DFT results

CaPd2Ga in R-3m
functional: r²SCAN
states at the Fermi level per eV per atom of its element (Ca 3d): 0.30
states at the Fermi level per eV per atom of its element (Pd 4d): 0.20
states at the Fermi level per eV per atom of its element (Ga 4s): 0.069
states at the Fermi level per eV per atom of its element (Ga 4p): 0.59

V8Ga in Fmmm
functional: r²SCAN
states at the Fermi level per eV per atom of its element (V 3d): 0.99
states at the Fermi level per eV per atom of its element (Ga 4s): 0.038
states at the Fermi level per eV per atom of its element (Ga 4p): 0.20